DFT results

compound	system	theory	remark	result
one W atom filling a single Nb vacancy 1.2 Å beneath the Si-terminated (101̄2) facet of NbSi₂	-	rev-vdW-DF2	this method missed its lab check on pure metals	E_sub (W replacing Nb, solid W and Nb as references) 0.74 eV; energy of segregation from the corresponding site 4.1 Å deep to this site (negative if favorable) 0.00 eV
In2O3 (Ia-3) with Al on 3.12% of the In sites (9.5×10²⁰ cm⁻³)	periodic array of neutral dopants, site beside 6 O, at the undoped r2SCAN lattice, site symmetry -3, no spin-orbit coupling	TASK on r2SCAN geometries	not checked against measurements; another form is close in energy, and other methods may prefer it	shift of the lowest VBM sublevel (doped − undoped) -0.243 eV; weight of the lowest split VBM level in the spectral function 7 %; Ev(doped) − Ev(undoped) for the second-lowest sublevel of the split edge 0.035 eV; spectral weight of the second-lowest sublevel of the split valence band edge 88 %
clean Mo(110)	reaction [C4H9S]* + Mo(C6H6)2 → [C4H9S]Mo(C6H6)* + C6H6 at a full inhibitor layer of butanethiol (bound by BuSH → C4H9S* + ½ H2; 5.9 per nm²), 1.54 nm² slab cell, gas phase at 10 Pa	transition-state theory on optB88-vdW//r2SCAN+rVV10	not checked against measurements; a structure isn't fully relaxed; from a constrained structure, not a true saddle; with estimated vibrations	log10(k/s⁻¹) from the adsorbed state at 250 °C -52.9
C adatom on fcc Ir(111), one per surface cell	lateral cell area of 102 Å²	PBEsol + Boltzmann transport	the same calculation in r2SCAN missed its lab check	1 - p (0 for a specular surface) 0.709; excess resistivity × film thickness per surface, thick-film limit 4.17 μΩ cm nm; diffuse electron scattering cross section per defect 17.7 Å²; rise in ρd above the clean-surface value, normalised to one defect per nm² 1.04 μΩ cm nm